[r2SCAN] PdAuSn4 in P4/mmm: formation energy = -0.19 eV atom⁻¹